First-principles data

ordered Mg<sub>0.25</sub>Cd<sub>0.75</sub>CO<sub>3</sub> (R-3) was studied in r²SCAN shifted to the HSE06 gap, where its refractive index at 589 nm (E ⊥ c) equals 1.81 and its refractive index n<sub>c</sub> at 589 nm equals 1.61.
Within r²SCAN+rVV10 shifted to the HSE06 gap, iodine monochloride (P2<sub>1</sub>/c) is found to have a n<sub>b</sub>(589 nm) of 2.19, an index of refraction at 15° to the a-axis for a wavelength of 589 nm of 2.51 and a refractive index at 12° from [001] at a wavelength of 589 nm of 2.96.
Within r²SCAN shifted to the HSE06 gap, lanthanum formate (R3m) is found to have a refractive index at 589 nm (E ⊥ c) of 1.71 and a refractive index n<sub>c</sub> at 589 nm of 1.69.
Cm3SbO7 (Cmcm) was studied in r²SCAN shifted to the HSE06 gap, where its refractive index along the a axis at 589 nm equals 2.10, its n<sub>b</sub>(589 nm) equals 2.12 and its refractive index n<sub>c</sub> at 589 nm equals 2.11.
AsClO<sub>2</sub>Pb (P2<sub>1</sub>2<sub>1</sub>2<sub>1</sub>) was studied in r²SCAN shifted to the HSE06 gap, where its refractive index along the a axis at 589 nm equals 2.13, its n<sub>b</sub>(589 nm) equals 2.16 and its refractive index n<sub>c</sub> at 589 nm equals 2.12.
Within r²SCAN+rVV10 shifted to the HSE06 gap, Fr2P3 (Fmmm) is found to have a refractive index along the a axis at 589 nm of 3.51, a n<sub>b</sub>(589 nm) of 2.33 and a refractive index n<sub>c</sub> at 589 nm of 4.42.
Au<sub>2</sub>CsPSe<sub>4</sub> (I222) was studied in r²SCAN+rVV10 shifted to the HSE06 gap, where its refractive index along the a axis at 589 nm equals 2.82, its n<sub>b</sub>(589 nm) equals 2.71 and its refractive index n<sub>c</sub> at 589 nm equals 2.57.
Within r²SCAN shifted to the HSE06 gap with spin–orbit coupling, Ag<sub>3</sub>At<sub>2</sub>Cl (Imm2) is found to have a refractive index along the a axis at 589 nm of 2.83, a n<sub>b</sub>(589 nm) of 2.85 and a refractive index n<sub>c</sub> at 589 nm of 2.59.
NaSeTeY (R3m) was studied in r²SCAN+rVV10 shifted to the HSE06 gap, where its refractive index at 589 nm (E ⊥ c) equals 2.82 and its refractive index n<sub>c</sub> at 589 nm equals 2.56.
C5H14Cl2N2O3Pt (P-1) was studied in r²SCAN+rVV10 shifted to the HSE06 gap, where its refractive index at 40° from [001] at a wavelength of 589 nm equals 1.64, its index of refraction at 23° to the a-axis for a wavelength of 589 nm equals 1.78 and its refractive index at 51° from [001] at a wavelength of 589 nm equals 1.83.
Within r²SCAN shifted to the HSE06 gap, GeKNpO<sub>5</sub> (C2/c) is found to have a refractive index for 589 nm light polarised at an angle of 40° to the b-axis of 1.87, an index of refraction at 43° to the a-axis for a wavelength of 589 nm of 1.88 and a refractive index at 9° from [001] at a wavelength of 589 nm of 1.95.
Within r²SCAN+rVV10 shifted to the HSE06 gap, PuBr3F (P1) is found to have a refractive index at 9° from [001] at a wavelength of 589 nm of 2.03, a refractive index for 589 nm light polarised at an angle of 15° to the b-axis of 2.12 and a refractive index (589 nm, nearly ⊥ bc plane) of 2.24.
Within r²SCAN+rVV10 shifted to the HSE06 gap, Cs5AgSb2 (R-3m) is found to have a refractive index at 589 nm (E ⊥ c) of 3.17 and a refractive index n<sub>c</sub> at 589 nm of 3.85.
Within r²SCAN+rVV10 shifted to the HSE06 gap, Cs<sub>6</sub>F<sub>4</sub>S (Cmcm) is found to have a refractive index along the a axis at 589 nm of 1.75, a n<sub>b</sub>(589 nm) of 1.77 and a refractive index n<sub>c</sub> at 589 nm of 1.73.
Within r²SCAN+rVV10 shifted to the HSE06 gap, C<sub>7</sub>H<sub>5</sub>N<sub>4</sub>Tl (C2/c) is found to have a n<sub>b</sub>(589 nm) of 1.76, a refractive index at 30° from [001] at a wavelength of 589 nm of 2.05 and an index of refraction at 22° to the a-axis for a wavelength of 589 nm of 2.13.
potassium praseodymium neodymium sulfide (K<sub>3</sub>PrNd<sub>2</sub>S<sub>6</sub>) (C2/m) was studied in r²SCAN+rVV10 shifted to the HSE06 gap, where its index of refraction at 589 nm for light polarized perpendicular to the ab-plane equals 2.18, its refractive index along the a axis at 589 nm equals 2.33 and its n<sub>b</sub>(589 nm) equals 2.33.